DFT results

Q: What does PBEsol on r2SCAN+rVV10 geometries give for a free-standing (-111) film of 6 cation layers cut from monoclinic (P21/c) ZrO2 (bare, doped with 1 Sn for Zr per 44 Å² cell, dopants in the second cation layer) (remark: the same calculation in r2SCAN+rVV10 missed its lab check)?
A: The segregation energy from the film's middle (negative if favorable) is -0.051 eV per Sn.